First-principles data

a bilayer of BiTeI (Te-Bi-I from the bottom) in AbC CbA stacking, sites lettered from the bottom, anions in capitals by rev-vdW-DF2 (remark: not checked against measurements) => electrostatic potential step (vacuum above minus below) -721.9 mV
NbAl3 in I4/mmm, Bi on Al's site, the lowest of the inequivalent sites by optB86b-vdW on r²SCAN geometries (remark: not checked against measurements) => solution energy (against bulk Bi and bulk Al) 2.31 eV
glassy In₂O₃, O atom (bonded to 4 In; 3.14 Å from the defect) at an O vacancy with one H 2.1 Å away (charge -1; as H on metal; the missing O was bonded to 3 In; the metals nearest to the vacant site are In at 1.6 Å, In at 1.8 Å, In at 2.1 Å, In at 3.6 Å and In at 3.8 Å) by r²SCAN (remark: not checked against measurements; a learned potential made the glass; it may ionize in a larger cell; metals trap two of the electrons, and in HSE06 such forms are almost never as stable as charge +1; without the cell's charged background, about 0.2 eV higher per unit of positive charge; with the core hole its sign may differ) => initial-state O 1s binding-energy shift (relative to its element's mean in the defect-free film) -0.06 eV, initial-state O 1s binding-energy shift (relative to the same atom without the defect) -0.01 eV
InP, As at the In position (As_In), charge +1, spin 1/2, about Td symmetry, nucleus: In with 4 P at 2.55 to 2.56 Å, 6.47 Å from the atom with the most spin, mean of 12 alike by HSE06 => net spin on the atom (in its Voronoi cell) 0.000 electrons
Ir(100) slab with a CH adsorbate layer, simulation cell of 1.19 nm² in the surface plane by rev-vdW-DF2 => work function (6.7 per nm²) 4.53 eV, mean Bader charge per adsorbate (6.7 per nm²) -0.42 e, work function (7.6 per nm²) 4.42 eV, mean Bader charge per adsorbate (7.6 per nm²) -0.41 e, work function (8.4 per nm²) 4.30 eV, mean Bader charge per adsorbate (8.4 per nm²) -0.39 e
amorphous In-Ga-Zn-O (In:Ga:Zn = 2:1:1), O atom (bonded to 1 In, 1 Ga and 1 Zn; 3.74 Å from the defect) at an O vacancy holding one H (charge -1; as H on metal; the missing O was bonded to 1 In, 1 Ga and 1 Zn; nearest metals Ga at 1.5 Å, In at 1.8 Å, Zn at 2.1 Å, In at 3.6 Å and In at 3.6 Å) by HSE06 on r²SCAN geometries (remark: such values missed their lab check; a learned potential made the glass; it may ionize in a larger cell; metals trap two of the electrons, and in HSE06 such forms are almost never as stable as charge +1) => quadrupole coupling C_Q of ¹⁷O 4.46 MHz
reaction Rh(EtCp)(cod)* → Rh(cyclo[CH2CH2CHCHCH2CHCHCH])(EtCp)* + H* on Rh(211) precovered with 7.9 NH per nm², 1.78 nm² cell, cod: 1,5-cyclooctadiene by RPBE//rev-vdW-DF2 (remark: the reactant is unbound in this method, so this means little) => activation barrier from the adsorbed reactant 1.45 eV
α-quartz SiO₂, complex of Zr at the Si position and the H interstitial (Zr_Si–Hᵢ), total spin moment of 1 μB in the 0 charge state and 0 μB in the -1 charge state, with a metastable structure in the 0 charge state by HSE06 + one-dimensional multiphonon theory (remark: one charge is never the lowest (negative U); the carrier moves to other atoms on the way, and a lower barrier may exist; one vibration describes it poorly; other routes probably dominate; depends on where the coupling is taken; such values missed their lab check badly, and real capture can be far faster) => direct multiphonon capture cross-section at 300 K (hole capture at charge -1) 5.3e-18 cm², direct multiphonon capture cross-section at 150 K (hole capture at charge -1) 6.9e-18 cm², direct multiphonon capture cross-section at 450 K (hole capture at charge -1) 7.7e-18 cm², direct multiphonon capture coefficient at 300 K (hole capture at charge -1) 3e-11 cm³/s, activation energy of the capture cross-section near 300 K (hole capture at charge -1) 0.01 eV
gaseous W(CO)2(NO), name: dicarbonyl(nitrosyl)tungsten by binary-encounter-Bethe (BEB) theory on G0W0 levels//ωB97X-D3(BJ) (remark: not checked against measurements) => electron-impact ionization rate coefficient (Maxwellian electrons, kT = 2 eV) 1.1e-15 m³/s, electron-impact ionization rate coefficient (Maxwellian electrons, kT = 3 eV) 5.9e-15 m³/s, electron-impact ionization rate coefficient (Maxwellian electrons, kT = 5 eV) 2.8e-14 m³/s, electron-impact ionization rate coefficient (Maxwellian electrons, kT = 10 eV) 1.2e-13 m³/s
single Co atom adsorbed on a pseudomorphic Ru bilayer on Pt(111) by RPBE (remark: not checked against measurements; the added element's arrangement is assumed) => hopping diffusion barrier in the easiest direction 0.296 eV
α-phase AlF₃(11-20), ligand transfer F* + AlCl(CH3)2 → Cl* + AlF(CH3)2, which hands Cl to a top Al atom (originally bonded to 5 F), lateral cell area of 1.39 nm² by rev-vdW-DF2//r²SCAN+rVV10 (remark: not checked against measurements) => adsorption energy before reaction (negative if bound) -1.71 eV, reaction energy (from the separated reactants to the separated products) 0.04 eV, reaction energy (from the separated reactants to the adsorbed products, before desorption) -1.74 eV, desorption energy of the gaseous product 1.78 eV
BN in F-43m, cubic, vanadium at the B position, M_tot = 0 μ_B at q = +2, M_tot = 1 μ_B at q = +1 by r²SCAN => mass-weighted displacement ΔQ between the charge states (+2/+1) 0.52 amu^½ Å, largest displacement of an atom between the charge states (+2/+1) 0.04 Å
Sr/1T-HfS₂ monolayer with one upper-face S monovacancy (one Sr atom, no substrate) by rev-vdW-DF2 on r²SCAN+rVV10 geometries (remark: the same calculation in r2SCAN+rVV10 missed its lab check) => binding energy (at its deepest site, against the free atom, positive if bound) 3.12 eV, energy relative to an adatom on the pristine sheet (at its deepest site) 0.27 eV
bare Cu(100), ordered monolayer of the carboxylic acid C12H22O2 (R-COOH → RCOO* + ½ H2, R = undec-10-enyl) by rev-vdW-DF2 (remark: not checked against measurements; a small difference, which magnifies errors) => reaction energy per added molecule (on going from 3.94 to 4.51 per nm², negative if favourable) -1.9 eV, reaction energy per added molecule (on going from 4.51 to 5.26 per nm², negative if favourable) -1.9 eV
initially bare 4H-SiC(11-20) after adsorption of 11.2 Cl per nm², lateral cell area of 1.07 nm² by RPBE//r²SCAN+rVV10 (remark: a rebuilt layer, which a real surface needn't reach; r2SCAN+rVV10 missed its lab check on level shifts) => shift of the vacuum level from the unmodified surface (against the potential deep in the slab) 0.11 eV
polar Pca2₁ Hf₀.₂₅Zr₀.₇₅O₂ containing La on 6.25% of cation sites together with compensating O-site vacancies on 1.56% of O sites, zero pressure, single Zr₂₃Hf₇La₂O₆₃ SQS realization, uniform (no nucleation or domain walls) switching through the tetragonal phase by r²SCAN (remark: the same calculation in r2SCAN+rVV10 missed its lab check; real films switch at far lower fields) => intrinsic coercive field from the path's steepest slope (forward) 8.0 MV/cm, intrinsic coercive field from the path's steepest slope (backward) 4.3 MV/cm
sulfur-doped cubic BN (space group F-43m), 1.56% N-site substitution, 1.3×10²¹ cm⁻³, neutral dopants arranged periodically, fixed undoped r2SCAN cell, without spin-orbit interaction by LAK on r²SCAN geometries (remark: not checked against measurements) => shift of the valence band edge on doping (aligned at the host's cores) 0.004 eV, spectral weight kept by the valence band edge 99 %, share of the valence band edge on S 1.9 %, shift of the conduction band edge on doping (aligned at the host's cores) -0.165 eV, spectral weight kept by the conduction band edge 98 %, share of the conduction band edge on S 5.1 %
dimerized Si(100) (2×1) carrying 1.7 Cl atoms/nm² on former H sites of an adlayer of one H per dimer atom, recoil ejection of SiCl from the surface, single trajectory, recoil energy 10.16 eV, whole SiCl group kicked along the outward surface normal, 3 Si–Si bonds to the surface, group's Si atom 1.95 Å below the topmost atom, 1.18 nm² cell, 0 K by r²SCAN molecular dynamics => greatest force pulling the SiCl back 4.95 eV/Å, rise of the SiCl at the greatest force 1.17 Å, angle of its flight from the normal (as the SiCl comes clear) 36 degrees, kinetic energy of its lateral motion (as the SiCl comes clear) 0.25 eV, kinetic energy of its rotation and vibration (as the SiCl comes clear) 0.55 eV, kinetic energy of the slab (as the SiCl comes clear) 1.30 eV
ligand-exchange pathway from ZrH₃Cl + AlH₃ to ZrH₄ + AlH₂Cl in the gas phase by r²SCAN-D4//ωB97X-D3(BJ) (remark: not checked against measurements) => reaction enthalpy at 298 K 63.4 kJ/mol
a-In-Ga-O (cation ratio In:Ga = 1:5), O atom (bonded to 1 In and 2 Ga; 2.47 Å from the defect) at an O vacancy (charge +2; the missing O was bonded to 1 In and 2 Ga; nearest metals In at 2.3 Å, Ga at 2.5 Å, Ga at 2.9 Å, Ga at 3.1 Å and Ga at 3.3 Å) by LAK on r²SCAN geometries (remark: such values missed their lab check; a learned potential made the glass; includes a lasting rearrangement of the glass) => quadrupole coupling C_Q of ¹⁷O 6.04 MHz
monolayer PtSSe on monolayer ZrS₂, S-Pt-Se from the bottom, in AbC AbC stacking, registry given bottom first, anions in caps, strained to a shared lattice constant a by optB86b-vdW (remark: not checked against measurements; sensitive to the choice of valence shells) => interlayer spacing between the facing atomic planes 2.772 Å
amorphous GeSe2, one CO2 molecule, at one cell's bottleneck, centred 2.13 Å from the nearest atom of the undisturbed glass, closest contact O to Se 2.97 Å by transition-state theory on r²SCAN+rVV10 (remark: not checked against measurements; a learned potential made the glass; uncertain by an order of magnitude or more; a real film may be far more permeable) => log10 of the permeability in mol/(m s Pa) (that cell's, dilute gas, 200 °C) -18.7, log10 of the permeability in mol/(m s Pa) (that cell's, dilute gas, 400 °C) -17.6
reaction Mo((CH3)3CN)2(N(CH3)2)2* → Mo((CH3)3CN)2(CH3NCH2)(N(CH3)2)* + H* on Si-terminated tetragonal MoSi2(112) precovered with 4.8 Cl per nm², simulation cell of 1.65 nm² in the surface plane by optB88-vdW//rev-vdW-DF2 (remark: the same calculation in rev-vdW-DF2 missed its lab check on clean surfaces' barriers; the surface itself rearranges; the layer rearranges into a higher form than its reference, and a lower one may exist) => activation barrier from the adsorbed reactant 1.51 eV
clean GaN(11-20), reaction B(C2H5)3(g) → B(C2H5)2* + C2H5* (dissociative adsorption; B(C2H5)2 goes to the N atom and C2H5 to the Ga atom) at two bonded surface atoms (bare Ga and bare N), 1.14 nm² cell by r²SCAN+rVV10 => zero-point correction to the activation barrier (from the adsorbed state) -0.03 eV, zero-point correction to the transition-state energy (relative to the separated reactants) -0.02 eV, zero-point correction to the adsorption energy before reaction 0.01 eV, zero-point correction to the reaction energy (from the separated reactants to the product) -0.02 eV